Calculations on a substitutional Pb impurity at the Hf site (Pb_Hf) in monoclinic HfO2 (N↑ − N↓ equivalent to 0 μB at q = 0 and 1 μB at q = -1) with HSE06 (remark: one charge is never the lowest (negative U); the host also self-traps holes; such values missed their lab check) yield a PL band width W(0 K) for hole capture by the -1 state of 0.58 eV.